Calculated properties

Crystal	Space group	System	Theory	max. power factor/τ (T = 300 K) [×10¹⁰ W/(m K² s)]	max. power factor/τ (T = 600 K) [×10¹⁰ W/(m K² s)]	max. power factor/τ (T = 900 K) [×10¹⁰ W/(m K² s)]
orthorhombic TaNiP	#62	negative charge carriers (e⁻)	HSE06 with spin–orbit coupling	17	49	55